{"formula": "ZnPb3P5O9N5", "sg": "P1, No. 1", "xc": "r²SCAN+U, scaled to measurement", "energy of Mn²⁺'s emission from r2SCAN+U [eV]": 2.01}
{"formula": "potassium magnesium beryllium fluoride (K2Mg2Be3F12)", "sg": "P2_13, No. 198", "xc": "r²SCAN+U, scaled to measurement", "energy of Mn²⁺'s emission from r2SCAN+U [eV]": 2.12}
{"formula": "LiZn2GaO4", "sg": "Pc", "xc": "r²SCAN+U, scaled to measurement", "energy of Mn²⁺'s emission from r2SCAN+U [eV]": 2.43}
{"formula": "Ca3Sc2Si3O12", "sg": "Ia-3d", "xc": "r²SCAN+U, scaled to measurement", "energy of Mn²⁺'s emission from r2SCAN+U [eV]": 2.17}
{"formula": "BaZnBr4", "sg": "I41/a", "xc": "r²SCAN+U, scaled to measurement", "energy of Mn²⁺'s emission from r2SCAN+U [eV]": 2.36}
{"formula": "thallium magnesium chloride (TlMgCl3)", "sg": "Pnma, No. 62", "xc": "r²SCAN+U, scaled to measurement", "energy of Mn²⁺'s emission from r2SCAN+U [eV]": 2.13}
{"formula": "rubidium magnesium chloride (RbMgCl3)", "sg": "P6_3/mmc, No. 194", "xc": "r²SCAN+U, scaled to measurement", "energy of Mn²⁺'s emission from r2SCAN+U [eV]": 1.81}
{"formula": "ZnS2O6F2", "sg": "R-3, No. 148", "xc": "r²SCAN+U, scaled to measurement", "energy of Mn²⁺'s emission from r2SCAN+U [eV]": 2.04}
{"formula": "CdP2O6", "sg": "I-4, No. 82", "case": "ion: Mn2+", "xc": "r²SCAN+U, scaled to measurement", "energy of Mn²⁺'s emission from r2SCAN+U [eV]": 2.46}